Calculated properties

Task: estimate the LAK ΔSCF on r2SCAN geometries result for an O atom (of a hydroxyl; neighbours Zn at 1.96 Å (which has 3 O), Zn at 2.02 Å (4 O), Zn at 2.04 Å (4 O); H at 1.026 Å; 1.03 Å from the defect) at an O vacancy holding two H (charge +2; as one H on metal and a hydroxyl; the missing O was bonded to 4 Zn; nearest metals Zn at 1.7 Å, Zn at 2.0 Å, Zn at 2.2 Å, Zn at 2.6 Å and In at 3.1 Å) in amorphous In-Zn mixed oxide with a molar In-to-Zn ratio of 1:5 (remark: a learned potential made the glass; includes a lasting rearrangement of the glass; without the cell's charged background, about 0.2 eV higher per unit of positive charge).
Answer: ΔBE(O 1s) relative to the O mean in the defect-free film 1.27 eV

Task: estimate the r2SCAN ΔSCF result for an O atom (bonded to 3 Hf at 2.03 to 2.16 Å; 0.5 Å from the defect's centre; 3.7 Å into the monoclinic HfO2(010) from the electrode's outer plane) at an O vacancy (4.1 Å into the monoclinic HfO2(010) from the electrode's outer plane) in a stack of Pt(111)/monoclinic HfO2(010)/Pt(111) stack (remark: atoms' shifts narrowly missed their lab check; one small model of the interface; atoms move off their sites; the defect has rebonded away from its first site).
Answer: change in the same atom's O 1s binding energy on introducing the defect 0.81 eV

Task: estimate the HSE06 ΔSCF on r2SCAN geometries result for an O atom (neighbours In at 2.08 Å (which has 5 O), In at 2.09 Å (5 O), In at 2.24 Å (6 O); 2.63 Å from the defect) at an O vacancy (charge +2; the missing O was bonded to 2 In and 1 Ga; nearest metals Ga at 2.1 Å, In at 2.3 Å, In at 2.4 Å, In at 3.4 Å and In at 3.6 Å) in amorphous In-Ga mixed oxide with a molar In-to-Ga ratio of 2:1 (remark: not checked against measurements; a learned potential made the glass; without the cell's charged background, about 0.2 eV higher per unit of positive charge).
Answer: ΔBE(O 1s) relative to the O mean in the defect-free film -0.16 eV

Q: What does r2SCAN ΔSCF on r2SCAN+rVV10 geometries give for an O atom (in C5H13O2Si; bonded to C and Si, and to 2 Mo of the surface) of reacted Si(nPr)(OMe)3 (split into C5H13O2Si (on Mo) and CH3O (on Mo)) on clean Mo(110) (surface coverage 0.65 nm⁻²) (remark: not checked against measurements; other products may be lower)?
A: The core-level O 1s binding-energy shift (relative to O bonded to C and Si in gaseous Si(nPr)(OMe)3, after adding the adsorbate-free surface's work function) is -0.31 eV.

Task: estimate the r2SCAN ΔSCF on r2SCAN+rVV10 geometries result for an O atom (in C4H13N2OZr; bonded to H and Zr; accepting an H bond from O) of the adsorbed product of the step O-Zr(NMe2)3* + H2O → O-Zr(NMe2)2(OH)* + HNMe2 (earlier: Zr(NMe2)4 binds at O-H and loses NMe2 as HNMe2) on hydroxylated hexagonal La2O3(0001), with 10.0 OH per nm² (coverage 0.83 per nm²) (remark: its lab check passed, but had no case like this; one of several forms of this termination; the surface is metastable, as it has a lower form; the substrate's O line converged slowly; the product may have lower forms; a little less sure, as it converged slowly).
Answer: O 1s binding energy shift relative to the substrate peak 2.21 eV and screening component of the substrate-referenced oxygen 1s binding-energy shift 1.67 eV

Q: What does PBEsol ΔSCF on HSE06 geometries give for an O atom (bonded to 3 Al at 1.74 to 1.83 Å; 3.4 Å from the defect's centre; 1.4 Å into the amorphous Al2O3 from the interface at the N face (000-1) of GaN) at an N dangling bond (backed by three Ga) with O in place of the N (charge 0; 1.2 Å into the GaN from the interface at the N face (000-1) of GaN) in a stack of Al2O3/GaN(0001) (remark: atoms' shifts narrowly missed their lab check; one small model of the interface; the glass has partly ordered)?
A: The change in the same atom's O 1s binding energy on introducing the defect is -0.08 eV, the O 1s chemical shift due to initial-state effects, relative to the same atom in the defect-free system is -0.13 eV and the O 1s chemical shift due to final-state effects, relative to the same atom in the defect-free system is 0.05 eV.

Q: What does HSE06 ΔSCF give for an O atom (bonded to 2 Si at 1.59 to 1.60 Å with an angle of 168°; 4.0 Å from the defect's centre; 2.9 Å into the amorphous SiO2 from the interface) at a Si dangling bond (backed by three Si, a model of the Pb1 centre) with added F (charge 0; at the interface) in a stack of nitrided SiO2 on (001) silicon (remark: atoms' shifts narrowly missed their lab check; one small model of the interface)?
A: The change in the same atom's O 1s binding energy on introducing the defect is -0.08 eV.

Task: estimate the HSE06 ΔSCF on r2SCAN geometries result for an O atom (neighbours Zn at 2.01 Å (which has 4 O), Zn at 2.01 Å (5 O), In at 2.09 Å (5 O), Zn at 2.10 Å (4 O)) in amorphous In-Zn mixed oxide with a molar In-to-Zn ratio of 1:3 (pristine structure from quench run 6) (remark: not checked against measurements; a learned potential made the glass).
Answer: ΔBE(O 1s) relative to the O mean in the defect-free film 0.07 eV